Crystal & Space group & System & Theory & Result \\
\hline
Au$_{3}$Na$_{2}$KC$_{6}$ & C2/m & - & DFT (LDA) & V/N 18.4 Å3/atom \\
FrPbSb & C2/m & (010) surface, 9.2 Å film & HISS & E$_{vac}$ − E$_{VBM}$ 3.13 eV \\